{"compound": "GaPtNiSc", "space_group": "P3̄m1", "method": "r2SCAN meta-GGA", "colour CIELAB (L*)": 76, "colour CIELAB (a*)": 4, "colour CIELAB (b*)": 6, "colour CIELAB (C*)": 8}
{"compound": "Cu3Au-type Ir₃Ti", "method": "r2SCAN meta-GGA", "field gradient Vzz (Ti) [×10²¹ V/m²]": 0.00}
{"compound": "MgPd4In3", "space_group": "I4/mmm", "method": "r2SCAN meta-GGA", "volume [Å³/atom]": 17.0}
{"compound": "KTaP₄O₁₃", "space_group": "P2₁2₁2₁", "method": "r2SCAN + spin-orbit coupling", "valence spin splitting [meV]": 2, "conduction spin splitting [meV]": 40, "conduction spin splitting coefficient α [eV Å]": 0.22}
{"compound": "IrRhBa₂O₆", "space_group": "C2/m", "method": "r2SCAN meta-GGA", "mean Bader basin volume (Ba) [Å³]": 21.8, "mean Bader basin volume (Rh) [Å³]": 11.5, "mean Bader basin volume (Ir) [Å³]": 11.4, "mean Bader basin volume (O) [Å³]": 12.0}
{"compound": "Al₃Cu₂PdZrHf₂", "space_group": "Amm2", "method": "r2SCAN meta-GGA", "unscreened plasma energy of free electrons [eV]": 2.77, "least unscreened plasma energy over polarisations [eV]": 1.94, "lowest plasmon [eV]": 16.00, "sunlight absorbed by an opaque piece [%]": 45, "daylight through a 10 nm film [%]": 23, "width of hyperbolic range [eV]": 0.00}
{"compound": "Ni₁₂SiSb₃", "space_group": "P4/mmm", "method": "r2SCAN meta-GGA", "shear modulus [GPa]": 75.2, "Young's modulus [GPa]": 200, "Poisson ratio": 0.33, "density [g/cm³]": 9.47, "hydrostatic bulk modulus [GPa]": 197, "universal anisotropy index": 0.10}
{"compound": "Cd₂Ag₃Ba", "space_group": "P6/mmm", "method": "r2SCAN meta-GGA", "resistivity times mean free path along worst axis [×10⁻¹⁶ Ω m²]": 21.7}
{"compound": "C7H4BrN3O2", "space_group": "P21/c", "method": "HSE06 hybrid DFT", "calculated band gap [eV]": 2.56}
{"compound": "Sb₂OSeS", "space_group": "C2/m", "method": "r2SCAN+rVV10", "bulk modulus [GPa]": 30}
{"compound": "PaAlCaO₅", "space_group": "C2/c", "method": "r2SCAN meta-GGA", "hole mass (at 8° from a) [m_e]": 2.2, "hole mass (along b) [m_e]": 3.6, "hole mass (at 8° from the normal to the ab plane) [m_e]": 4.3}
{"compound": "Th₂N₂Po", "space_group": "I4/mmm", "method": "r2SCAN meta-GGA", "electron density of states mass [m_e]": 1.7, "effective density of conduction states at 300 K [per cm³]": 5.4e+19, "distance to the next conduction band [eV]": 0.17, "hole mass [m_e]": 0.41, "hole density of states mass [m_e]": 2.7, "effective density of valence states at 300 K [per cm³]": 1.1e+20}
{"compound": "CdH₂SCl₂", "space_group": "Cmc2₁", "method": "HSE06 hybrid DFT", "calculated band gap [eV]": 4.73}
{"compound": "Ga₂Pt₉Nb", "space_group": "P4/mmm", "method": "r2SCAN meta-GGA", "resistivity times mean free path along worst axis [×10⁻¹⁶ Ω m²]": 23.2}
{"compound": "Cs3La2PuTe6", "space_group": "C2/m", "method": "r2SCAN+rVV10 shifted to the HSE06 gap", "refractive index at long wavelengths": 2.29, "electronic permittivity": 5.25, "refractive index at 589 nm": 2.46, "birefringence at long wavelengths": 0.121, "birefringence at 589 nm": 0.189, "onset of direct absorption at 1 per μm [eV]": 2.44}
{"compound": "Hf₄AlC₂Bi", "space_group": "P6̄m2", "method": "r2SCAN meta-GGA", "reflectance (450 nm) [%]": 42, "reflectance (550 nm) [%]": 52, "reflectance (633 nm) [%]": 53, "reflectance (650 nm) [%]": 55}
{"compound": "SnPmCsS₃", "space_group": "P2₁/m", "method": "r2SCAN+rVV10", "remark": "4f levels left out", "energy above hull [meV/atom]": 27, "density [g/cm³]": 4.19, "formation energy with spin-orbit coupling [eV/atom]": -1.574}
{"compound": "HgYKCl₆", "space_group": "P3̄1c", "method": "r2SCAN+rVV10", "field gradient Vzz (Cl) [×10²¹ V/m²]": 6.34, "field gradient's asymmetry (Cl)": 0.99, "quadrupole coupling size (Cl) [MHz]": 12.5, "highest NQR line (Cl) [MHz]": 7.21}
{"compound": "InMoTi₂", "space_group": "P4/mmm", "method": "r2SCAN meta-GGA", "nearest neighbours (Ti–Mo) [Å]": 2.72, "nearest neighbours (Ti–In) [Å]": 2.94}
{"compound": "Ta₆S", "space_group": "P1̄", "method": "r2SCAN meta-GGA", "permittivity at 633 nm (ε1)": 4.9, "permittivity at 633 nm (ε2)": 29}
{"compound": "Y₅Gd₁₁O₂₄", "space_group": "C2", "method": "r2SCAN meta-GGA", "mean electron mass [m_e]": 0.66}
{"compound": "cubic ye'elimite (calcium sulfoaluminate)", "space_group": "I4̄3m", "method": "r2SCAN meta-GGA", "elastic constant (C11) [GPa]": 122, "elastic constant (C12) [GPa]": 83.2, "elastic constant (C44) [GPa]": 53.6}
{"compound": "Mn2O(BO3)", "space_group": "P21/c", "method": "r2SCAN+U shifted to the HSE06 gap", "calculated onset above band gap [eV]": 0.00, "onset of direct absorption at 10 per μm [eV]": 2.63, "direct absorption at 589 nm [per μm]": 0.00, "efficiency of an ideal solar cell 0.5 μm thick by direct absorption [%]": 12.1}
{"compound": "LuOs3B2", "space_group": "P6/mmm", "method": "r2SCAN meta-GGA", "energy of formation [eV/atom]": -0.37}